{"compound": "cubic hafnium tungstate", "method": "r²SCAN", "E_f(V_O) at the surface [eV]": 4.55}
{"compound": "Li2PbW3O12", "space_group": "C2/c, No. 15", "method": "r2SCAN+U", "E_f(V_O) at the surface [eV]": 1.88}
{"compound": "Sr6CuNi4O15", "space_group": "C2", "system": "element: O, face: (1 0 1)", "method": "r²SCAN", "E_f(V_O) at the surface [eV]": 1.30}
{"compound": "K16CoMo7O32", "space_group": "Pm, No. 6", "system": "element: O, u: Co 1.0", "method": "r2SCAN+U with 1 eV on Co", "E_f(V_O) at the surface [eV]": 0.23}
{"compound": "Co2Mn3O8", "space_group": "P4_332, No. 212", "system": "element: O", "method": "r2SCAN+U", "E_f(V_O) at the surface [eV]": 1.48}
{"compound": "Cs2PbW3O12", "space_group": "R32, No. 155", "system": "element: O", "method": "r²SCAN", "E_f(V_O) at the surface [eV]": -0.38}
{"compound": "B-vanadia", "space_group": "C2/c, No. 15", "system": "element: O, face: (1 0 0)", "method": "r2SCAN+U", "E_f(V_O) at the surface [eV]": 1.30}
{"compound": "lithium bismuthate", "space_group": "R3c, No. 161", "system": "element: O", "method": "r²SCAN", "E_f(V_O) at the surface [eV]": -1.02}
{"compound": "SrV10O15", "space_group": "Cmce, No. 64", "method": "r2SCAN+U", "E_f(V_O) at the surface [eV]": 4.47}
{"compound": "MoTeO6", "space_group": "P2_1/c, No. 14", "system": "element: O", "method": "r2SCAN+U", "E_f(V_O) at the surface [eV]": -0.09}
{"compound": "Fe2Si2O7", "space_group": "C2/m, No. 12", "system": "element: O", "method": "r2SCAN+U", "E_f(V_O) at the surface [eV]": 1.70}
{"compound": "K2V(PO4)2", "space_group": "P-3, No. 147", "system": "element: O", "method": "r2SCAN+U", "E_f(V_O) at the surface [eV]": 4.74}
{"compound": "NiTc2O8", "space_group": "P-3", "system": "element: O", "method": "r2SCAN+U", "E_f(V_O) at the surface [eV]": 3.46}
{"compound": "WPoO6", "space_group": "R-3, No. 148", "system": "element: O, face: (0 1 2)", "method": "r2SCAN+U", "E_f(V_O) at the surface [eV]": -0.91}
{"compound": "orthorhombic lanthanum orthoferrite", "space_group": "Pnma, No. 62", "method": "r2SCAN+U", "E_f(V_O) at the surface [eV]": 3.41}
{"compound": "Sr12BiV7O32", "space_group": "P1", "system": "element: O", "method": "r²SCAN", "E_f(V_O) at the surface [eV]": 0.58}